DFT results

r2SCAN+rVV10 run on SrTiO3 (amorphous), reaction Sr-O + H2 → Sr-H + H-O of one molecule with one Sr-O bond, one 2.36 Å bond taken as typical, Sr (attacked, 8 O neighbours) and O (leaving, 1 Ti and 3 Sr neighbours at 102°, 110° and 118° to the bond), once reacted (remark: a learned potential made the glass; other bonds change too; reducing the cations instead may be far more favourable; the attacked bond doesn't fully break) finished: d(Sr–O) between the attacked and leaving atoms = 2.44 Å, distance between the attacked Sr and the attacking H of the molecule = 2.62 Å, distance between the molecule's attacking and transferred hydrogen atoms = 3.48 Å, d(O_leaving–H_transferred) = 1.06 Å